First-principles data

Task: estimate the HSE06 hybrid DFT result for the Si_As defect (site 4 of 5) in Al6GaP2As5 (Imm2, orthorhombic) (1 in 10).
Answer: calculated ε(lowest unoccupied) − ε(highest occupied) 0.000 eV

Task: estimate the DFT (PBEsol) result for AlGa5AsSb5 (Pm, monoclinic).
Answer: calculated ε(lowest unoccupied) − ε(highest occupied) 0.000 eV

Task: estimate the HSE06 hybrid DFT result for Ru substituting for Ta in double perovskite Sr2AlTaO6 (Fm-3m) (1 in 4).
Answer: calculated ε(lowest unoccupied) − ε(highest occupied) 2.884 eV, cell spin magnetic moment 3 μ_B and largest atomic spin magnetic moment 1.795 μ_B

Task: estimate the HISS result for GaIn3As3Sb (P1, triclinic).
Answer: calculated ε(lowest unoccupied) − ε(highest occupied) 0.124 eV

Q: What does HSE06 hybrid DFT give for N substituting for As (site 2 of 3) in In8As7Sb (R3) (1 in 14)?
A: The calculated ε(lowest unoccupied) − ε(highest occupied) is 0.031 eV.

Task: estimate the HSE06+D3(BJ) result for the Te_S defect in Pt2SnSSe5 (P3m1, trigonal) (1 in 4).
Answer: calculated ε(lowest unoccupied) − ε(highest occupied) 0.085 eV

Task: estimate the DFT-LDA result for a neutral As vacancy (site 1 of 3) in Ga3NAs2 (Pmm2) (24-atom cell).
Answer: calculated ε(lowest unoccupied) − ε(highest occupied) 0.000 eV

Task: estimate the HSE06 hybrid DFT result for the Ga_Hg defect (site 1 of 3) in Hg6CdSeTe6 (Imm2, orthorhombic) (1 in 12).
Answer: calculated ε(lowest unoccupied) − ε(highest occupied) 0.000 eV

Task: estimate the HSE06 hybrid DFT result for the Ge_V defect in VCsCl6 (F-43m, cubic) (1 in 4) (remark: doubtful: the run may have ended in a false, metastable or unconverged electronic or spin state).
Answer: calculated ε(lowest unoccupied) − ε(highest occupied) 0.000 eV

Q: What does vdW-DF-cx give for Zn5Hg3S6Se2 (P3m1, trigonal)?
A: The calculated ε(lowest unoccupied) − ε(highest occupied) is 0.000 eV.

Q: What does HSE06 hybrid DFT give for the Se_Sn defect in rock-salt tin telluride (Fm-3m, cubic) (1 in 16)?
A: The calculated ε(lowest unoccupied) − ε(highest occupied) is 0.000 eV.

Task: estimate the HSE06 hybrid DFT result for Cd substituting for Sb in Ag5SbS4 (Cmc21) (1 in 4) (remark: doubtful: a missing or small moment may come from starting with too little spin, or none).
Answer: calculated ε(lowest unoccupied) − ε(highest occupied) 0.000 eV

Q: What does DFT (PBEsol) give for the Cl_S defect (site 4 of 7) in In8SeS7 (Pm, monoclinic) (1 in 14) (remark: doubtful: it relaxed to a cell whose proportions differ from the given one's by over 8%)?
A: The calculated ε(lowest unoccupied) − ε(highest occupied) is 0.000 eV.

Q: What does vdW-DF2 give for a neutral In vacancy (site 4 of 6) in In6AlAs2Sb5 (Cm) (42-atom cell)?
A: The calculated ε(lowest unoccupied) − ε(highest occupied) is 0.000 eV.

Q: What does HSE12 give for the Na_Ba defect in RuLaBa2O6 (R-3, rhombohedral) (1 in 6) (remark: not the ground state)?
A: The calculated ε(lowest unoccupied) − ε(highest occupied) is 0.798 eV, the cell spin magnetic moment is 8 μ_B and the largest atomic spin magnetic moment is 1.937 μ_B.

Q: What does r2SCAN-L give for the neutral V_In defect (site 1 of 2) in GaIn2N3 (R3, rhombohedral) (24-atom cell)?
A: The calculated ε(lowest unoccupied) − ε(highest occupied) is 0.000 eV.

Task: estimate the r2SCAN meta-GGA result for the neutral V_Hg defect (next to 1 S and 3 Se) in Hg2SSe (P3m1, trigonal) (36-atom cell).
Answer: calculated ε(lowest unoccupied) − ε(highest occupied) 0.000 eV

Task: estimate the HSE06 hybrid DFT result for the neutral Te_Se defect in Bi3Te2Se (P-3m1, trigonal) (36-atom cell).
Answer: calculated ε(lowest unoccupied) − ε(highest occupied) 0.000 eV

Q: What does BEEF-vdW give for O substituting for N (next to 4 In, 1 Sc and 1 Y) in YScIn2N4 (Cmmm) (1 in 16)?
A: The calculated ε(lowest unoccupied) − ε(highest occupied) is 0.000 eV.

Q: What does HSE06 hybrid DFT give for the Se_Si defect (site 1 of 7) in 21R-silicon carbide (14.3% Se)?
A: The calculated ε(lowest unoccupied) − ε(highest occupied) is 0.000 eV.

Q: What does DFT (PBEsol) give for Re substituting for Sn in stannite Cu2HgSnSe4 (I-42m) (1 in 4) (remark: doubtful: the moment doesn't fit the electron count, so bands are partly filled on this k-mesh)?
A: The calculated ε(lowest unoccupied) − ε(highest occupied) is 0.000 eV.

Q: What does DD-RSH-CAM give for a neutral O interstitial in K2CdN12 (C2/m) (45-atom cell)?
A: The calculated ε(lowest unoccupied) − ε(highest occupied) is 5.095 eV, the cell spin magnetic moment is 2 μ_B and the largest atomic spin magnetic moment is 0.685 μ_B.

Task: estimate the HSE06 hybrid DFT result for As substituting for N (site 7 of 8) in Ga2AlB5N8 (R3m) (12.5% As).
Answer: calculated ε(lowest unoccupied) − ε(highest occupied) 0.000 eV

Q: What does HSE06 hybrid DFT give for the B_Al defect in AlIn7As3Sb5 (P3m1, trigonal) (1 in 4)?
A: The calculated ε(lowest unoccupied) − ε(highest occupied) is 0.000 eV.

Task: estimate the rev-vdW-DF2 result for the P_Se defect (site 2 of 5) in Hf4S3Se5 (Pm, monoclinic) (1 in 10).
Answer: calculated ε(lowest unoccupied) − ε(highest occupied) 0.000 eV

Q: What does r2SCAN meta-GGA give for the Ni_Zr defect in cubic zirconium(IV) nitride (1 in 12)?
A: The calculated ε(lowest unoccupied) − ε(highest occupied) is 0.000 eV.

Task: estimate the HSE06 hybrid DFT result for the W_Cd defect in wurtzite cadmium sulfide (1 in 18).
Answer: calculated ε(lowest unoccupied) − ε(highest occupied) 0.000 eV

Q: What does HSE06 hybrid DFT give for the neutral V_Ge defect (site 3 of 5) in Si8CGe7 (Pmm2, orthorhombic) (32-atom cell)?
A: The calculated ε(lowest unoccupied) − ε(highest occupied) is 0.000 eV.

Task: estimate the HSE06 hybrid DFT result for the Zn_Ga defect (site 1 of 2) in GaB2P3 (P3m1, trigonal) (1 in 8).
Answer: calculated ε(lowest unoccupied) − ε(highest occupied) 0.000 eV

Q: What does HSE06 hybrid DFT give for the neutral Pb_S defect in Pb2MgSSe2 (P3m1, trigonal) (24-atom cell) (remark: doubtful: the moment doesn't fit the electron count, so bands are partly filled on this k-mesh)?
A: The calculated ε(lowest unoccupied) − ε(highest occupied) is 0.000 eV, the cell spin magnetic moment is 1.75 μ_B and the largest atomic spin magnetic moment is 0.419 μ_B.

Task: estimate the HSE06 hybrid DFT result for the neutral V_Ba defect (9-fold site) in Cu2Mg2Ba3Sb4 (P-3m1, trigonal) (44-atom cell).
Answer: calculated ε(lowest unoccupied) − ε(highest occupied) 0.000 eV and largest atomic spin magnetic moment 0.010 μ_B

Q: What does vdW-DF3-opt1 give for the neutral Ag_Pd defect (6-fold site) in AgPdO2 (C2/m, monoclinic) (24-atom cell)?
A: The calculated ε(lowest unoccupied) − ε(highest occupied) is 0.000 eV.